Task: estimate the r2SCAN result for SnRu5Zr2Si2 (space group P4/mbm).
Answer: plasma energy 1.49 eV, r.m.s. Fermi speed 2.61 ×10⁵ m/s, figure of merit ρ_0λ 68.5 ×10⁻¹⁶ Ω m², lowest plasma frequency ω_p 0.70 eV, ω_p,max 2.39 eV and ρλ along the most favorable axis 30.6 ×10⁻¹⁶ Ω m²

Q: What does r2SCAN give for Sn3Cu2Sr2 (space group Cmcm)?
A: The plasma energy is 3.29 eV, the r.m.s. Fermi speed is 5.20 ×10⁵ m/s, the figure of merit ρ_0λ is 26.1 ×10⁻¹⁶ Ω m², the lowest plasma frequency ω_p is 2.26 eV, the ω_p,max is 3.95 eV and the ρλ along the most favorable axis is 17.7 ×10⁻¹⁶ Ω m².

Q: What does r2SCAN give for NiAsP (space group P21/c)?
A: The plasma energy is 3.03 eV, the r.m.s. Fermi speed is 4.30 ×10⁵ m/s, the figure of merit ρ_0λ is 25.9 ×10⁻¹⁶ Ω m², the lowest plasma frequency ω_p is 2.81 eV, the ω_p,max is 3.36 eV and the ρλ along the most favorable axis is 23.6 ×10⁻¹⁶ Ω m².

Q: What does r2SCAN give for WCrCoIr (space group Pmmm)?
A: The plasma energy is 5.31 eV, the r.m.s. Fermi speed is 4.28 ×10⁵ m/s, the figure of merit ρ_0λ is 8.36 ×10⁻¹⁶ Ω m², the lowest plasma frequency ω_p is 4.98 eV, the ω_p,max is 5.74 eV and the ρλ along the most favorable axis is 7.84 ×10⁻¹⁶ Ω m².

Q: What does r2SCAN give for Al5Mn6Cr (space group Cmmm)?
A: The plasma energy is 2.65 eV, the r.m.s. Fermi speed is 2.75 ×10⁵ m/s, the figure of merit ρ_0λ is 21.7 ×10⁻¹⁶ Ω m², the lowest plasma frequency ω_p is 2.06 eV, the ω_p,max is 3.08 eV and the ρλ along the most favorable axis is 18.3 ×10⁻¹⁶ Ω m².

Task: estimate the r2SCAN result for Cd2Ca (space group Imma).
Answer: plasma energy 4.73 eV, r.m.s. Fermi speed 6.25 ×10⁵ m/s, figure of merit ρ_0λ 15.3 ×10⁻¹⁶ Ω m², lowest plasma frequency ω_p 4.71 eV, ω_p,max 4.75 eV and ρλ along the most favorable axis 14.7 ×10⁻¹⁶ Ω m²

Task: estimate the r2SCAN result for Ba5P (space group P4/mmm).
Answer: plasma energy 1.18 eV, r.m.s. Fermi speed 2.43 ×10⁵ m/s, figure of merit ρ_0λ 96.5 ×10⁻¹⁶ Ω m², lowest plasma frequency ω_p 0.12 eV, ω_p,max 1.44 eV and ρλ along the most favorable axis 64.7 ×10⁻¹⁶ Ω m²

Q: What does r2SCAN give for Sc3MgC (space group Pm-3m)?
A: The plasma energy is 2.04 eV, the r.m.s. Fermi speed is 2.70 ×10⁵ m/s, the figure of merit ρ_0λ is 35.2 ×10⁻¹⁶ Ω m² and the spin polarization of the current is -90 %.

Q: What does r2SCAN give for NiMnLaC2 (space group I-4m2)?
A: The plasma energy is 3.58 eV, the r.m.s. Fermi speed is 3.90 ×10⁵ m/s, the figure of merit ρ_0λ is 15.5 ×10⁻¹⁶ Ω m², the lowest plasma frequency ω_p is 3.58 eV, the ω_p,max is 3.59 eV and the ρλ along the most favorable axis is 13.9 ×10⁻¹⁶ Ω m².

Q: What does r2SCAN give for Sc2RhSi3 (space group Cm)?
A: The plasma energy is 3.55 eV, the r.m.s. Fermi speed is 3.66 ×10⁵ m/s, the figure of merit ρ_0λ is 15.7 ×10⁻¹⁶ Ω m², the lowest plasma frequency ω_p is 3.12 eV, the ω_p,max is 3.96 eV and the ρλ along the most favorable axis is 12.5 ×10⁻¹⁶ Ω m².

Q: What does r2SCAN give for Ni3Co3Si2 (space group R3m)?
A: The plasma energy is 6.06 eV, the r.m.s. Fermi speed is 4.22 ×10⁵ m/s, the figure of merit ρ_0λ is 8.01 ×10⁻¹⁶ Ω m², the lowest plasma frequency ω_p is 5.71 eV, the ω_p,max is 6.23 eV and the ρλ along the most favorable axis is 7.34 ×10⁻¹⁶ Ω m².

Q: What does r2SCAN give for ZnCu3Sr4 (space group Pmm2)?
A: The plasma energy is 3.80 eV, the r.m.s. Fermi speed is 5.23 ×10⁵ m/s, the figure of merit ρ_0λ is 19.3 ×10⁻¹⁶ Ω m², the lowest plasma frequency ω_p is 2.89 eV, the ω_p,max is 4.62 eV and the ρλ along the most favorable axis is 14.2 ×10⁻¹⁶ Ω m².

Q: What does r2SCAN give for Pt4ZrHf3 (space group Pm)?
A: The plasma energy is 3.18 eV, the r.m.s. Fermi speed is 3.50 ×10⁵ m/s, the figure of merit ρ_0λ is 18.3 ×10⁻¹⁶ Ω m², the lowest plasma frequency ω_p is 2.87 eV, the ω_p,max is 3.62 eV and the ρλ along the most favorable axis is 14.9 ×10⁻¹⁶ Ω m².

Task: estimate the r2SCAN result for Y5Au2Sn (space group I4/mcm).
Answer: plasma energy 2.23 eV, r.m.s. Fermi speed 2.32 ×10⁵ m/s, figure of merit ρ_0λ 24.2 ×10⁻¹⁶ Ω m², lowest plasma frequency ω_p 1.95 eV, ω_p,max 2.36 eV and ρλ along the most favorable axis 21.5 ×10⁻¹⁶ Ω m²

Q: What does r2SCAN give for Al2FeY (space group Cmcm)?
A: The plasma energy is 3.43 eV, the r.m.s. Fermi speed is 3.89 ×10⁵ m/s, the figure of merit ρ_0λ is 18.1 ×10⁻¹⁶ Ω m², the lowest plasma frequency ω_p is 3.01 eV, the ω_p,max is 4.01 eV and the ρλ along the most favorable axis is 14.1 ×10⁻¹⁶ Ω m².

Task: estimate the r2SCAN result for BiHf4SbP2 (space group P-6m2).
Answer: plasma energy 2.44 eV, r.m.s. Fermi speed 4.64 ×10⁵ m/s, figure of merit ρ_0λ 43.6 ×10⁻¹⁶ Ω m², lowest plasma frequency ω_p 2.13 eV, ω_p,max 2.58 eV and ρλ along the most favorable axis 37.7 ×10⁻¹⁶ Ω m²